[r2SCAN+rVV10] Zr(NMe2)4 (TDMAZ) adsorbed on the pristine Al(111) surface, intact molecule, surface coverage 0.91 nm^-2: length of the shortest adsorbate-to-surface Zr-Al bond = 3.11 Å, length of the shortest adsorbate-to-surface N-Al bond = 1.97 Å, largest change in zirconium-nitrogen bond length on adsorption = 0.335 Å, largest change in carbon-nitrogen bond length on adsorption = 0.030 Å